{"formula": "YScInAl (110)", "sg": "F-43m, No. 216", "case": "film thickness 12.5 Å", "xc": "MACE-MPA-0 (machine-learned potential)", "surface energy γ [J m⁻²]": 1.0}
{"formula": "silver indium telluride (010)", "sg": "Pna21, No. 33", "case": "film thickness 4.5 Å", "xc": "LDA", "valence band maximum below the vacuum level [eV]": 5.6}
{"formula": "1T-hafnium ditelluride", "case": "Mg_Hf, 1 of 9 replaced", "xc": "SOGGA", "N(E) within ~0.4 eV of EF [states/eV per atom]": 0.310}
{"formula": "TaMoSe3Te", "sg": "Pmm2", "case": "neutral Te vacancy, 24-atom cell", "xc": "r2SCAN", "remark": "doubtful: the cells may differ in a second way, such as a distortion that only some of them made, so their differences needn't come from the stated change", "N(E) within ~0.4 eV of EF [states/eV per atom]": 0.457}
{"formula": "NbCoAl5", "sg": "P4/mmm", "xc": "MS-B86bl", "N(E) within ~0.4 eV of EF [states/eV per atom]": 0.487}
{"formula": "gadolinium nickelate", "sg": "R-3c, No. 167", "case": "Ti_Gd, 1 of 8 replaced", "xc": "PBEsol+DMFT", "remark": "doubtful: the cells may be in different spin or electronic states, so their differences needn't come from the stated change", "long-time d-shell moment in the paramagnet (maximum over sites) [μB]": 1.237, "largest instantaneous d-shell moment m_inst [μB]": 1.571}
{"formula": "Y2NbIr3", "sg": "P63/mmc, No. 194", "case": "Ta_Nb, 1 of 6 replaced", "xc": "r2SCAN+SOC", "remark": "doubtful: it includes the strain energy of another functional's geometry", "substitution energy [eV]": -0.3}
{"formula": "ZnSe", "sg": "R3m", "case": "(11-20) surface, 6.0 Å film", "xc": "r2SCAN", "CBM depth below vacuum [eV]": 3.4, "measured": "ZnSe (cubic, F-43m): electron affinity = 4.09 eV"}
{"formula": "Cd3ZnS2Te2", "sg": "Pmm2, No. 25", "case": "neutral V_S (next to 4 Cd), 32-atom supercell, referenced to the pure elements", "xc": "r2SCAN", "E_form [eV]": 3.0}
{"formula": "rocksalt neptunium arsenide (001)", "case": "film thickness 11.4 Å", "xc": "r2SCAN", "N(E) within ~0.2 eV of EF [states/eV per atom]": 1.241, "spin polarization near the Fermi level [%]": 91.64, "highest spin moment of any atom [μB]": 3.681}
{"formula": "In8As3Sb5", "sg": "R3m", "case": "neutral Sb vacancy (site 4 of 5), 48-atom cell, from the pure elements", "xc": "LDA", "remark": "doubtful: it includes the strain energy of another functional's geometry", "E_form [eV]": 2.4}
{"formula": "Sr2CuO2Cl2", "sg": "I4/mmm", "case": "Te substituting for Cl, 1 in 10", "xc": "BEEF-vdW", "remark": "doubtful", "N(E) within ~0.4 eV of EF [states/eV per atom]": 0.214}
{"formula": "Y6Te3Se2", "sg": "C2/m, No. 12", "case": "S_Se, 1 of 6 replaced", "xc": "HISS", "N(E) within ~0.4 eV of EF [states/eV per atom]": 0.451}
{"formula": "Mo3ReS6Te2", "sg": "Pmm2, No. 25", "case": "Cl_S (site 2 of 3), doped with 16.7% chlorine", "xc": "PBEsol+DMFT", "long-time d-shell moment in the paramagnet (maximum over sites) [μB]": 0.061, "largest instantaneous d-shell moment m_inst [μB]": 1.747}
{"formula": "Sc2PtSn", "sg": "P4/mmm", "xc": "PBEsol", "N(E) within ~0.2 eV of EF [states/eV per atom]": 0.653, "average Fermi velocity [10⁵ m/s]": 3.939}
{"formula": "Y2Ni4ZnAs3", "sg": "P-4m2, No. 115", "case": "neutral V_Y, calculated in a cell of 30 atoms", "xc": "HISS", "N(E) within ~0.4 eV of EF [states/eV per atom]": 0.362}